{"formula": "Pm-3m LaMg(100) on P63/mmc VP(10-10)", "xc": "r2SCAN+rVV10", "work of interfacial separation [J/m²]": 2.41, "shortest nearest-neighbour distance across the interface [Å]": 2.77, "ΔΦ (LaMg relative to VP) [eV]": -2.38}
{"formula": "P63/mmc BN(0001)/I41/a CaWO4(101) junction", "xc": "r2SCAN+rVV10", "work of interfacial separation [J/m²]": 0.380, "shortest nearest-neighbour distance across the interface [Å]": 2.66, "interfacial dipole energy [eV]": -0.238}
{"formula": "C2/m BiS2(110)/P63/mmc MoS2(0001) junction", "xc": "r2SCAN+rVV10", "work of interfacial separation [J/m²]": 0.306, "shortest nearest-neighbour distance across the interface [Å]": 3.20, "interfacial dipole energy [eV]": -0.0754}
{"formula": "Cmcm CaAg(001)/R-3m Sb(0001) junction", "xc": "r2SCAN+rVV10", "work of interfacial separation [J/m²]": 1.28, "shortest nearest-neighbour distance across the interface [Å]": 2.75, "ΔΦ (CaAg relative to Sb) [eV]": -1.11}
{"formula": "Pm-3m Ca3SnO(110)/Ibam Ba2ZnBi2(010) junction", "xc": "r2SCAN+rVV10", "work of interfacial separation [J/m²]": 0.513, "shortest nearest-neighbour distance across the interface [Å]": 3.27, "interfacial dipole energy [eV]": -0.265}
{"formula": "Fm-3m Ar(110)/Cmcm CaPtO3(110) junction", "xc": "r2SCAN+rVV10", "work of interfacial separation [J/m²]": 0.188, "shortest nearest-neighbour distance across the interface [Å]": 3.07, "interfacial dipole energy [eV]": -0.246}
{"formula": "Pm-3m CsAu(110)/P63/mmc MoSe2(0001) junction", "xc": "r2SCAN+rVV10", "work of interfacial separation [J/m²]": 0.368, "shortest nearest-neighbour distance across the interface [Å]": 3.43, "interfacial dipole energy [eV]": -0.915}
{"formula": "R-3m LaCuO2(01-12)/F-43m ZnSe(100) junction", "xc": "r2SCAN+rVV10", "work of interfacial separation [J/m²]": 0.894, "shortest nearest-neighbour distance across the interface [Å]": 1.95, "interfacial dipole energy [eV]": -1.49}
{"formula": "Fm-3m Al(100)/R-3m AgScO2(01-12) junction", "xc": "r2SCAN+rVV10", "remark": "this method failed a lab check: work of separation", "work of interfacial separation [J/m²]": 1.84}
{"formula": "I41/amd TaBO4(110)/P-1 CaGe2O5(010) junction", "xc": "r2SCAN+rVV10", "work of interfacial separation [J/m²]": 1.26, "shortest nearest-neighbour distance across the interface [Å]": 1.97, "interfacial dipole energy [eV]": 0.615}
{"formula": "Pnma AlO2H(100) on Fm-3m BaS(100)", "xc": "r2SCAN+rVV10", "work of interfacial separation [J/m²]": 0.624, "shortest nearest-neighbour distance across the interface [Å]": 2.34, "interfacial dipole energy [eV]": 0.243}
{"formula": "I4/mmm TiAl3(112)/Pnma LaCrO3(001) junction", "xc": "r2SCAN+rVV10", "remark": "this method failed a lab check: work of separation", "work of interfacial separation [J/m²]": 1.94}